- BO adsorbed on Ir(211): rev-vdW-DF2 shortest bond from adsorbate B to surface Ir 2.13 Å, shortest bond from adsorbate O to surface Ir 2.24 Å, B-O bond length within the adsorbate 1.36 Å